{"compound": "Ga1 Ge1 K1 S4", "space_group": "I-4, No. 82", "method": "vdW-DF2", "Debye temperature (elastic) [K]": 238.8}